Calculated properties

Crystal, System, Functional, Remark, Electronic energy of the product complex relative to the isolated reactants [kJ mol⁻¹]
the aqueous cleavage of the Si-O bond of Si(CH3)F2-OSiH3 (a cluster model of a low-k organosilicate) by acid hydrolysis with H3O⁺, "3 further explicit waters, etchant at 1 mol/L, associative path", ωB97M-V/SMD//B3LYP-D4, "this method missed its lab check; probably too high, as the hydronium must stay beside the bond", -6.4